compound, space group, system, theory, result
BiRh₂Si₃, #1, -, DFT-r2SCAN, magnetization M 0.0 μ_B/atom
CoMgO₃, #2, -, r2SCAN+U, calculated density 4.65 g/cm^3; energy relative to the most stable decomposition products 97 meV atom⁻¹
Cu3NiO5, P-1, -, r2SCAN+U, mean atomic volume 11 A^3/atom
BeO₂Sr, #152, -, DFT-r2SCAN, mean atomic volume 12 A^3/atom
K2Ba3Nb2Re2O13, Cmcm, (010) surface, DFT-r2SCAN, specific surface energy 0.5 J/m^2
Sn12Ge5, Fd-3m, no spin, DFT-r2SCAN, calculated Eg 0.3 eV
GaOSc, #14, -, DFT-r2SCAN, mean atomic volume 14 A^3/atom
CCoFO₃, #62, -, r2SCAN+U+rVV10, magnetization M 0.0 μ_B/atom